First-principles data

Calculations on the reaction N2* → 2 N* on Si-terminated CoSi2(111) precovered with 16.1 Si per nm² (1.12 nm² cell) with harmonic transition-state theory on rev-vdW-DF2 (remark: this method missed its lab check on clean surfaces' barriers; the surface itself rearranges) yield a log10(kf/s⁻¹) at 200 °C of -7.3, a log10(kf/s⁻¹) at 300 °C of -4.5, a log10(kf/s⁻¹) at 400 °C of -2.5 and a log10 of the reactive sticking coefficient at 300 °C of -16.9.
With harmonic transition-state theory on optB88-vdW//rev-vdW-DF2, we obtain for the reaction CuI* + Al* → AlI* + Cu* on Al-terminated θ-CuAl2(001) (remark: the same calculation in rev-vdW-DF2 missed its lab check on barriers; the saddle is only one stage's, and another may be higher; a lower minimum lies just before the saddle; DFT didn't follow the whole path) a log10 of the forward rate constant in site⁻¹ s⁻¹ at 200 °C and unit coverages of 8.5, a log10 of the forward rate constant in site⁻¹ s⁻¹ at 300 °C and unit coverages of 9.4 and a log10 of the forward rate constant in site⁻¹ s⁻¹ at 400 °C and unit coverages of 10.0.
Calculations on the reaction CH3C(C)C(C)CH2* → CH2C(C)C(C)CH2* + H* on Ru(0001) with harmonic transition-state theory on r2SCAN+rVV10//rev-vdW-DF2 (remark: the same calculation in rev-vdW-DF2 missed its lab check on barriers) yield a log10(kf/s⁻¹) at 200 °C of 5.1, a log10(kf/s⁻¹) at 300 °C of 6.4, a log10(kf/s⁻¹) at 400 °C of 7.4 and a 300 °C reverse rate constant per site at unit coverages, log10(k/s⁻¹) of 4.8.
With harmonic transition-state theory on RPBE//rev-vdW-DF2, we obtain for AlH₂(N(CH₃)₃)(a) → AlH(N(CH₃)₃)(a) + H(a) on Al₃Sc (111) with Al/Sc termination a log10(kf/s⁻¹) at 200 °C of 9.1, a log10(kf/s⁻¹) at 300 °C of 9.8, a log10(kf/s⁻¹) at 400 °C of 10.3 and a 300 °C reverse rate constant per site at unit coverages, log10(k/s⁻¹) of 10.0.
Calculations on the reaction Ir(cod)(Cp)* → Ir(cyclo[CCHCHCHCH])(cod)* + H* on Ir(211) (cod: 1,5-cyclooctadiene) with harmonic transition-state theory on r2SCAN+rVV10//rev-vdW-DF2 (remark: the same calculation in rev-vdW-DF2 missed its lab check on barriers) yield a log10(kf/s⁻¹) at 200 °C of 6.6, a log10(kf/s⁻¹) at 300 °C of 7.8, a log10(kf/s⁻¹) at 400 °C of 8.6, a 300 °C reverse rate constant per site at unit coverages, log10(k/s⁻¹) of -25.2 and a log10 of the reactive sticking coefficient at 300 °C of 0.0.
With harmonic transition-state theory on r2SCAN+rVV10//rev-vdW-DF2, we obtain for *SiF₃CH₃ → *SiF₂CH₃ + *F on NiSi₂(111) (Si-terminated) (remark: the same calculation in rev-vdW-DF2 missed its lab check on barriers) a log10(kf/s⁻¹) at 200 °C of -1.4, a log10(kf/s⁻¹) at 300 °C of 0.9, a log10(kf/s⁻¹) at 400 °C of 2.6, a 300 °C reverse rate constant per site at unit coverages, log10(k/s⁻¹) of -3.2 and a log10 of the reactive sticking coefficient at 300 °C of -12.2.
With harmonic transition-state theory on RPBE//rev-vdW-DF2, we obtain for CHCCHCHC(ads) → CCHCHC(ads) + CH(ads) on C49-TiSi₂(021) (Si termination, a < c < b) (remark: the barrier may be too low, as DFT didn't follow the whole path) a log10(kf/s⁻¹) at 200 °C of -2.1, a log10(kf/s⁻¹) at 300 °C of 0.7, a log10(kf/s⁻¹) at 400 °C of 2.6 and a 300 °C reverse rate constant per site at unit coverages, log10(k/s⁻¹) of -1.6.
With harmonic transition-state theory on optB88-vdW//rev-vdW-DF2, we obtain for CH₃NH* → CH₃N* + H* on Ni(111) (remark: the same calculation in rev-vdW-DF2 missed its lab check on barriers) a log10(kf/s⁻¹) at 200 °C of 8.0, a log10(kf/s⁻¹) at 300 °C of 9.0, a log10(kf/s⁻¹) at 400 °C of 9.7 and a 300 °C reverse rate constant per site at unit coverages, log10(k/s⁻¹) of 3.5.
With harmonic transition-state theory on RPBE//rev-vdW-DF2, we obtain for *CHNH₂ → *CNH₂ + *H on RuAl(100) (Al-terminated) a log10(kf/s⁻¹) at 200 °C of 2.7, a log10(kf/s⁻¹) at 300 °C of 4.5, a log10(kf/s⁻¹) at 400 °C of 5.8 and a 300 °C reverse rate constant per site at unit coverages, log10(k/s⁻¹) of 7.6.
With harmonic transition-state theory on RPBE//rev-vdW-DF2, we obtain for the reaction CH3CHNHCH3* → CH3CNHCH3* + H* on Rh(111) a log10(kf/s⁻¹) at 200 °C of 7.2, a log10(kf/s⁻¹) at 300 °C of 8.2, a log10(kf/s⁻¹) at 400 °C of 8.8 and a 300 °C reverse rate constant per site at unit coverages, log10(k/s⁻¹) of 6.8.
Calculations on the reaction MoO2* → MoO* + O* on Mo(321) with harmonic transition-state theory on rev-vdW-DF2 (remark: this method missed its lab check on barriers) yield a log10(kf/s⁻¹) at 200 °C of 3.1, a log10(kf/s⁻¹) at 300 °C of 4.9, a log10(kf/s⁻¹) at 400 °C of 6.2 and a 300 °C reverse rate constant per site at unit coverages, log10(k/s⁻¹) of 5.7.
With harmonic transition-state theory on rev-vdW-DF2, we obtain for CH₃CH* → CH₂CH* + H* on W(110) (remark: this method missed its lab check on barriers) a log10(kf/s⁻¹) at 200 °C of 12.0, a log10(kf/s⁻¹) at 300 °C of 12.2, a log10(kf/s⁻¹) at 400 °C of 12.3 and a 300 °C reverse rate constant per site at unit coverages, log10(k/s⁻¹) of 4.2.
With harmonic transition-state theory on r2SCAN+rVV10//rev-vdW-DF2, we obtain for the reaction Mo(Cp)* + H* → Mo* + CpH* on Si-terminated tetragonal MoSi2(112) (remark: the same calculation in rev-vdW-DF2 missed its lab check on barriers; the saddle is only one stage's, and another may be higher; a much lower path may exist; DFT didn't follow the whole path) a log10 of the forward rate constant in site⁻¹ s⁻¹ at 200 °C and unit coverages of -20.1, a log10 of the forward rate constant in site⁻¹ s⁻¹ at 300 °C and unit coverages of -14.4, a log10 of the forward rate constant in site⁻¹ s⁻¹ at 400 °C and unit coverages of -10.3 and a 300 °C reverse rate constant per site at unit coverages, log10(k/s⁻¹) of 6.8.
With harmonic transition-state theory on optB88-vdW//rev-vdW-DF2, we obtain for HCl* → Cl* + H* on the Si-terminated PtSi(011) surface (b < a < c setting) (remark: the same calculation in rev-vdW-DF2 missed its lab check on barriers) a log10(kf/s⁻¹) at 200 °C of 10.3, a log10(kf/s⁻¹) at 300 °C of 10.5, a log10(kf/s⁻¹) at 400 °C of 10.6, a 300 °C reverse rate constant per site at unit coverages, log10(k/s⁻¹) of -5.0 and a log10 of the reactive sticking coefficient at 300 °C of -1.2.
Calculations on the surface reaction SiH₂N(C(CH₃)(NCH₃))(CH₃)(ads) → Me-amd(ads) + SiH₂(ads) on CoSi(100) (Co/Si termination) (Me-amd: N,N'-dimethylacetamidinate) with harmonic transition-state theory on rev-vdW-DF2 (remark: this method missed its lab check on barriers) yield a log10(kf/s⁻¹) at 200 °C of 11.4, a log10(kf/s⁻¹) at 300 °C of 11.6, a log10(kf/s⁻¹) at 400 °C of 11.8 and a 300 °C reverse rate constant per site at unit coverages, log10(k/s⁻¹) of 9.5.
Calculations on the surface reaction H₂O(ads) + Cl(ads) → HCl(ads) + OH(ads) on Si-terminated IrSi(011) (lattice parameters b < a < c) with harmonic transition-state theory on r2SCAN+rVV10//rev-vdW-DF2 (remark: the same calculation in rev-vdW-DF2 missed its lab check on barriers; only an estimate, as no saddle converged) yield a log10 of the forward rate constant in site⁻¹ s⁻¹ at 200 °C and unit coverages of 7.1, a log10 of the forward rate constant in site⁻¹ s⁻¹ at 300 °C and unit coverages of 8.1, a log10 of the forward rate constant in site⁻¹ s⁻¹ at 400 °C and unit coverages of 8.9 and a 300 °C reverse rate constant per site at unit coverages, log10(k/s⁻¹) of 11.9.